Sc₃Ti₅N₈ in R3̄m, no. 166; r2SCAN with the coupling to phonons; Sommerfeld coefficient γ in r2SCAN 20.52 mJ/(mol K²)
Hf6Te2S in P-3m1; r2SCAN with the coupling to phonons; Sommerfeld coefficient γ in r2SCAN 7.10 mJ/(mol K²)
Nb₆InSi in Pmna, no. 53; r2SCAN with the coupling to phonons; Sommerfeld coefficient γ in r2SCAN 54.22 mJ/(mol K²)
ZrHgCd2 in P4/mmm; r2SCAN with the coupling to phonons; Sommerfeld coefficient γ in r2SCAN 10.28 mJ/(mol K²)